Task: estimate the PBEsol result for LiNa<sub>2</sub>CuSe<sub>2</sub> in #187 ((0001) plane strained biaxially by +0.5%).
Answer: lowest zone-centre optic mode frequency (negative when imaginary) 64.03 cm⁻¹

Q: What does PBEsol give for InGaAlP<sub>3</sub> in #156 ((0001) plane strained biaxially by +1%)?
A: The lowest zone-centre optic mode frequency (negative when imaginary) is 57.97 cm⁻¹.

Task: estimate the rigid-ion Morse (force field) result for ZrGeO<sub>4</sub> in #115.
Answer: lowest zone-centre optic mode frequency (negative when imaginary) -163.7 cm⁻¹

Task: estimate the SevenNet-l3i5 (machine-learned potential) result for Co3RuGeSi3 in R3.
Answer: lowest zone-centre optic mode frequency (negative when imaginary) 128.0 cm⁻¹

Task: estimate the MACE-MPA-0 (machine-learned potential) result for PbSi<sub>4</sub>CGe<sub>4</sub> in #44.
Answer: lowest zone-centre optic mode frequency (negative when imaginary) 41.21 cm⁻¹

Task: estimate the CHGNet 0.3.0 (machine-learned potential) result for TaW in Cmmm (-3.6% biaxial strain in the (100) plane, other dimensions held).
Answer: lowest zone-centre optic mode frequency (negative when imaginary) 68.08 cm⁻¹

Task: estimate the PBE result for HfSiO<sub>4</sub> in #113 (cell parameters taken from HfTiO<sub>4</sub>).
Answer: lowest zone-centre optic mode frequency (negative when imaginary) -285.6 cm⁻¹, mean electronic dielectric constant ε<sub>∞</sub> 4.431, static refractive index n(0) averaged over directions 2.105 and signed birefringence (n<sub>ε</sub> − n<sub>ω</sub>) 0.124
Experimentally, unstrained HfSiO4 (phase not stated) has an electronic permittivity of 3.8.

Task: estimate the MACE-MPA-0 (machine-learned potential) result for MgHf2O5 in Cmcm.
Answer: lowest zone-centre optic mode frequency (negative when imaginary) 61.38 cm⁻¹

Task: estimate the PBE result for MoFe<sub>2</sub>Al in #225 (remark: not the ground state).
Answer: lowest zone-centre optic mode frequency (negative when imaginary) 190.2 cm⁻¹

Task: estimate the PET-OMat-S (machine-learned potential) result for rhombohedral LaOF in R-3m.
Answer: lowest zone-centre optic mode frequency (negative when imaginary) 97.69 cm⁻¹

Task: estimate the PBE+D3(BJ) result for WSnS<sub>4</sub> in #187.
Answer: lowest zone-centre optic mode frequency (negative when imaginary) 31.97 cm⁻¹

Task: estimate the PBE result for wurtzite ZnO (+2% [0001] uniaxial strain).
Answer: lowest zone-centre optic mode frequency (negative when imaginary) 93.07 cm⁻¹

Task: estimate the MACE-MPA-0 (machine-learned potential) result for CaAl<sub>2</sub>TiO<sub>6</sub> in #155.
Answer: lowest zone-centre optic mode frequency (negative when imaginary) -342.9 cm⁻¹

Q: What does PBE give for SrAu<sub>5</sub> in #191 (ε = +1.5% along [0001], all other strain components zero)?
A: The lowest zone-centre optic mode frequency (negative when imaginary) is 35.57 cm⁻¹.

Q: What does MACE-MPA-0 (machine-learned potential) give for In<sub>3</sub>Ga<sub>2</sub>AlSb<sub>6</sub> in #8?
A: The lowest zone-centre optic mode frequency (negative when imaginary) is 38.05 cm⁻¹.

Q: What does r2SCAN give for layered hexagonal AlN?
A: The lowest zone-centre optic mode frequency (negative when imaginary) is 258.6 cm⁻¹, the mean electronic dielectric constant ε<sub>∞</sub> is 4.303, the static refractive index n(0) averaged over directions is 2.074 and the signed birefringence (n<sub>ε</sub> − n<sub>ω</sub>) is 0.094.
When AlN (P63mc) is measured, the electronic permittivity is 4.6 and the refractive index is 2.15 (infrared).

Q: What does PBEsol give for TiTaC<sub>2</sub> in #59 (ε = +2.4% along [100], all other strain components zero)?
A: The lowest zone-centre optic mode frequency (negative when imaginary) is 122.9 cm⁻¹.

Q: What does SevenNet-l3i5 (machine-learned potential) give for La<sub>2</sub>CrFeO<sub>6</sub> in #123 (remark: not the ground state)?
A: The lowest zone-centre optic mode frequency (negative when imaginary) is -63.57 cm⁻¹.

Q: What does PBEsol give for ordered In<sub>0.75</sub>Ga<sub>0.25</sub>P in #215 (-2.4% [110] uniaxial strain)?
A: The lowest zone-centre optic mode frequency (negative when imaginary) is 62.42 cm⁻¹.

Q: What does PBE give for BaSnS<sub>3</sub> in #194?
A: The lowest zone-centre optic mode frequency (negative when imaginary) is -67.34 cm⁻¹.

Q: What does SevenNet-0 (machine-learned potential) give for willemite-II Si<sub>3</sub>N<sub>4</sub> in #220 (under an applied pressure of 16 GPa)?
A: The lowest zone-centre optic mode frequency (negative when imaginary) is 247.8 cm⁻¹.

Q: What does r2SCAN give for hydrophilite (CaCl<sub>2</sub>)?
A: The lowest zone-centre optic mode frequency (negative when imaginary) is 44.43 cm⁻¹.

Task: estimate the PBE result for HfPdSi in #62 (under an applied pressure of 5 GPa).
Answer: lowest zone-centre optic mode frequency (negative when imaginary) 97.76 cm⁻¹

Q: What does PBE give for Al3As2Sb in Imm2?
A: The lowest zone-centre optic mode frequency (negative when imaginary) is 74.75 cm⁻¹.